Compound	Space group	Method	Magnetic moment [Bohr magnetons per atom]
orthorhombic BaInAs	Pnma	r2SCAN+rVV10	0.00